Simulation summary

Formula; Symmetry; Method; Remark; Result
Heusler Co2FeGa (110)/perovskite PrScO3 (001), fit 2; -; r2SCAN+rVV10 with HSE06 band edges; "this method failed a lab check: a barrier's change between two metals on one substrate; 4f levels left out"; "electron barrier 2.58 eV; hole barrier 3.48 eV"
Fm-3m MgO(100) on I-4 Hg2GeSe4(001); -; r2SCAN+rVV10; -; "work of separation 0.422 J/m²; shortest distance across 2.48 Å; interface dipole -0.592 eV"
fcc Ag (111) on top of α-AlAsO4 (01-12), fit 3; -; r2SCAN+rVV10; -; shortest distance across 2.21 Å
cubic antiperovskite Ca3PN (110)/tetragonal CuInSe2 (110) stack; -; r2SCAN+rVV10 with HSE06 band edges; -; "valence offset (film less substrate) 0.394 eV; conduction offset (film less substrate) 1.27 eV"
1L-LaOCl/1L-MoTeS; -; r2SCAN+rVV10; -; "binding energy 13.2 meV/Å²; spacing 3.32 Å; interface dipole -0.102 eV"
cubic KNiF3 (100) on top of cubic Ba2MgWO6 (100); -; r2SCAN+rVV10; -; "work of separation 2.40 J/m²; shortest distance across 1.91 Å; interface dipole 1.53 eV"
cubic VN (100)/rhombohedral RbHoS2 (0001); -; r2SCAN+rVV10 with HSE06 band edges; "this method failed a lab check: a barrier's change between two metals on one substrate; 4f levels left out"; "electron barrier 2.87 eV; hole barrier 0.290 eV"
InxGa1−xAs (x = 0.8125)/InAs1−xPx (x = 0.625), (001) orientation, at the in-plane lattice constant of GaSb; -; HSE06 + spin-orbit coupling; -; "electron barrier from the first layer into the second 0.273 eV; hole barrier from the first layer into the second 0.190 eV; theoretical first layer's gap 0.221 eV; theoretical second layer's gap 0.684 eV"
fcc Al (100) on top of rhombohedral CaCN2 (11-20), fit 4; -; r2SCAN+rVV10; -; "shortest distance across 2.02 Å; interface dipole 1.82 eV"
monoclinic Cu2SiSe3 (010) on top of cubic ZnSe (110); -; r2SCAN+rVV10; -; "work of separation 1.08 J/m²; shortest distance across 2.38 Å; interface dipole 0.441 eV"
trigonal SnS2 (0001) on top of rhombohedral RbLaO2 (0001); -; r2SCAN+rVV10; -; "work of separation 0.432 J/m²; shortest distance across 3.53 Å; interface dipole 3.58 eV"
DyCu2Al5 intermetallic; Immm, orthorhombic; r2SCAN meta-GGA; the crystal is unstable; energy given off on taking up solid Mg 0.40 eV per Mg atom